Compound  Case  Functional  Remark  Core-level Rh 3d5/2 binding energy (from the Fermi level, calibrated to one measured line) [eV]  Core-level Rh 3d5/2 binding-energy shift (relative to the substrate's own line) [eV]  Initial-state part of the Rh 3d5/2 shift (relative to the substrate's own line) [eV]  Final-state (screening) part of the Rh 3d5/2 shift (relative to the substrate's own line) [eV]
bare Rh(111)  surface Rh atom (bonded to 9 Rh, and to Si of the adsorbate; 0.1 Å above the adsorbate-free surface's top heavy atom) beside reacted SiMeCl3 (split into CH3Cl2Si (on Rh) and Cl (on Rh)), coverage 1.01 per nm²  r2SCAN ΔSCF on r2SCAN+rVV10 geometries  its lab check passed, but had no case like this; other products may be lower  307.21  -0.01  -0.36  0.35